Simulation summary

- ZrF4 bulk phase (C2/c), etch reaction ZrF4(s) + CF3COOH(g) → ZrF3(CF3COO)(g) + HF(g): rev-vdW-DF2//r2SCAN+rVV10 (remark: only r2SCAN+rVV10 has a lab check's verdict) overall ΔE per removed atom 2.21 eV
- AlF3 bulk phase (R-3c), etch reaction AlF3(s) + 2 pyridine(g) → AlF3(py)2(g) (py = pyridine): r2SCAN+rVV10 overall ΔE per removed atom 0.53 eV
- GaF3(01-12) slab with one more GaF3 unit, reaction Ga* + 3 F* + 2 HCl(g) → GaFCl2(g) + 2 HF(g) at the added Ga atom (originally bonded to 6 F), simulation cell with a 2.01 nm² cross-section parallel to the surface: r2SCAN+rVV10 (remark: this method missed its lab check on which materials etch) overall ΔE per removed atom 2.20 eV
- ZrF4 bulk phase (C2/c), etch reaction ZrF4(s) + 4 HCOOH(g) → Zr(HCOO)4(g) + 4 HF(g): HSE06-D3(BJ)//r2SCAN+rVV10 (remark: only r2SCAN+rVV10 has a lab check's verdict) overall ΔE per removed atom 3.17 eV
- amorphous Al2O3 film surface carrying 7.2 fluorine atoms per nm², reaction Al* + 3 F* + 3 SiH4(g) → Al vacancy + AlH3(g) + 3 SiH3F(g) at a top Al atom (originally bonded to 2 O and 2 F), simulation cell with a 1.11 nm² cross-section parallel to the surface: r2SCAN+rVV10 (remark: this method missed its lab check on which materials etch; one patch of a glass that a learned potential made; the surface is metastable, as it has a lower form) overall ΔE per removed atom 5.20 eV
- NiCl2 bulk phase (R-3m), etch reaction NiCl2(s) + en(g) → NiCl2(en)(g) (en = ethylenediamine): ωB97M-V//r2SCAN+rVV10 (remark: only r2SCAN+rVV10 has a lab check's verdict) overall ΔE per removed atom 0.28 eV
- ScF3 bulk phase (Pm-3m), etch reaction ScF3(s) + 3 CH3OH(g) → Sc(OCH3)3(g) + 3 HF(g): HSE06-D3(BJ)//r2SCAN+rVV10 (remark: only r2SCAN+rVV10 has a lab check's verdict) overall ΔE per removed atom 5.21 eV
- δ-ZnCl2(100), reaction Zn* + 2 Cl* + 2 N2H4(g) → Zn vacancy + ZnCl2(N2H4)2(g) at a top Zn atom (originally bonded to 4 Cl), 1.82 nm² cell: HSE06-D3(BJ)//r2SCAN+rVV10 (remark: not checked against measurements) overall ΔE per removed atom 0.62 eV
- HfF4 in amorphous form, reaction Hf* + 4 F* + 2 CH3OH(g) → Hf vacancy + HfF2(OCH3)2(g) + 2 HF(g) at a top Hf atom (originally bonded to 6 F), simulation cell with a 1.39 nm² cross-section parallel to the surface: rev-vdW-DF2//r2SCAN+rVV10 (remark: r2SCAN+rVV10 missed its lab check on which materials etch; one site of one small amorphous model) overall ΔE per removed atom 2.98 eV
- bare wurtzite ZnO(10-10), reaction Zn* + 2 HCOOH(g) → Zn vacancy holding 2 H + Zn(HCOO)2(g) at a top Zn atom (originally bonded to 3 O), 1.34 nm² cell: ωB97M-V//r2SCAN+rVV10 (remark: r2SCAN+rVV10 missed its lab check on which materials etch) overall ΔE per removed atom -0.38 eV
- MgCl2(10-14), reaction Mg* + 2 Cl* + HCOOH(g) → Mg vacancy + MgCl(HCOO)(g) + HCl(g) at a top Mg atom (originally bonded to 5 Cl), 1.56 nm² cell: rev-vdW-DF2//r2SCAN+rVV10 (remark: r2SCAN+rVV10 missed its lab check on which materials etch) overall ΔE per removed atom 2.84 eV
- fluorinated In2O3(111) surface of the bixbyite phase at a F coverage of 3.4 nm⁻², reaction In* + 3 F* + 2 HCl(g) → In vacancy + InFCl2(g) + 2 HF(g) at a top In atom (originally bonded to 3 O and 3 F), simulation cell with a 1.78 nm² cross-section parallel to the surface: ωB97M-V//r2SCAN+rVV10 (remark: r2SCAN+rVV10 missed its lab check on which materials etch) overall ΔE per removed atom 5.37 eV
- LiF bulk phase (Fm-3m), etch reaction LiF(s) + CH3CN(g) → LiF(CH3CN)(g): RPBE//r2SCAN+rVV10 (remark: only r2SCAN+rVV10 has a lab check's verdict) overall ΔE per removed atom 1.53 eV
- bulk YF3 (Pnma), etch reaction YF3(s) + 2 H(Me2amd)(g) → YF(Me2amd)2(g) + 2 HF(g) (Me2amd = N,N'-dimethylacetamidinate): RPBE//r2SCAN+rVV10 (remark: only r2SCAN+rVV10 has a lab check's verdict) overall ΔE per removed atom 3.43 eV
- SnF4 bulk phase (I4/mmm), etch reaction SnF4(s) + 2 CH4(g) → SnF2(CH3)2(g) + 2 HF(g): RPBE//r2SCAN+rVV10 (remark: only r2SCAN+rVV10 has a lab check's verdict) overall ΔE per removed atom 1.29 eV
- HfOF2 in amorphous form, reaction Hf* + 4 F* + 3 CH4(g) → Hf vacancy + HfF(CH3)3(g) + 3 HF(g) at a top Hf atom (originally bonded to 6 F), simulation cell with a 1.39 nm² cross-section parallel to the surface: ωB97M-V//r2SCAN+rVV10 (remark: r2SCAN+rVV10 missed its lab check on which materials etch; one site of one small amorphous model) overall ΔE per removed atom 10.08 eV
- β-Ga2O3(010) slab with a fluorinated surface holding 11.6 F per nm², reaction Ga* + 3 F* + 2 HNMe2(g) → Ga vacancy + GaF(NMe2)2(g) + 2 HF(g) at a top Ga atom (originally bonded to 3 F and 2 O), simulation cell with a 1.37 nm² cross-section parallel to the surface: RPBE//r2SCAN+rVV10 (remark: r2SCAN+rVV10 missed its lab check on which materials etch; the surface is metastable, as it has a lower form) overall ΔE per removed atom 3.19 eV
- SrF2(111) surface, reaction Sr* + 2 F* + 2 H(Me2amd)(g) → Sr vacancy + Sr(Me2amd)2(g) + 2 HF(g) (Me2amd = N,N'-dimethylacetamidinate) at a top Sr atom (originally bonded to 7 F), simulation cell with a 1.29 nm² cross-section parallel to the surface: ωB97M-V//r2SCAN+rVV10 (remark: r2SCAN+rVV10 missed its lab check on which materials etch) overall ΔE per removed atom 7.67 eV
- fluorinated Y2O3(111) surface of the bixbyite phase at a F coverage of 3.1 nm⁻², reaction Y* + 3 F* + 3 SiCl4(g) → Y vacancy + YCl3(g) + 3 SiFCl3(g) at a top Y atom (originally bonded to 3 O and 3 F), simulation cell with a 1.94 nm² cross-section parallel to the surface: rev-vdW-DF2//r2SCAN+rVV10 (remark: r2SCAN+rVV10 missed its lab check on which materials etch) overall ΔE per removed atom 6.72 eV
- InF3(01-12), reaction In* + 3 F* + 2 Ga(NMe2)3(g) → In vacancy + InF(NMe2)2(g) + 2 GaF(NMe2)2(g) at a top In atom (originally bonded to 6 F), 1.17 nm² cell: rev-vdW-DF2//r2SCAN+rVV10 (remark: r2SCAN+rVV10 missed its lab check on which materials etch) overall ΔE per removed atom 3.74 eV
- fluorinated monoclinic HfO2(-111), with 18.3 F per nm², reaction Hf* + 4 F* + 4 Hacac(g) → Hf vacancy + Hf(acac)4(g) + 4 HF(g) at a top Hf atom (originally bonded to already come out onto the surface, 6.3 Å from its site, and has 6 F), in a rebuilt form of the surface, 1.31 nm² cell: rev-vdW-DF2//r2SCAN+rVV10 (remark: r2SCAN+rVV10 missed its lab check on which materials etch; the surface has many rebuilt forms, and lower ones may exist; the surface is metastable, as it has a lower form) overall ΔE per removed atom 2.60 eV
- CoCl2(10-14) slab with one more CoCl2 unit, reaction Co* + 2 Cl* + Hacac(g) → CoCl(acac)(g) + HCl(g) at the added Co atom (originally bonded to 4 Cl), simulation cell with a 1.49 nm² cross-section parallel to the surface: RPBE//r2SCAN+rVV10 (remark: r2SCAN+rVV10 missed its lab check on which materials etch; its electronic state is in doubt) overall ΔE per removed atom 0.19 eV
- amorphous HfO2 film surface carrying 6.7 fluorine atoms per nm², reaction Hf* + 4 F* + CH3OH(g) → Hf vacancy + HfF3(OCH3)(g) + HF(g) at a top Hf atom (originally bonded to 5 F and 1 O), simulation cell with a 1.19 nm² cross-section parallel to the surface: ωB97M-V//r2SCAN+rVV10 (remark: r2SCAN+rVV10 missed its lab check on which materials etch; one patch of a glass that a learned potential made; the surface is metastable, as it has a lower form) overall ΔE per removed atom 4.82 eV
- SnO2(110) (rutile, fluorinated, F coverage 9.3 nm⁻²), reaction Sn* + 4 F* + 4 HCl(g) → Sn vacancy + SnCl4(g) + 4 HF(g) at a top Sn atom (originally bonded to 5 O and 1 F), simulation cell with a 1.29 nm² cross-section parallel to the surface: rev-vdW-DF2//r2SCAN+rVV10 (remark: r2SCAN+rVV10 missed its lab check on which materials etch; sensitive to the slab's thickness; the last uptake includes an O atom's return to its site) overall ΔE per removed atom 3.21 eV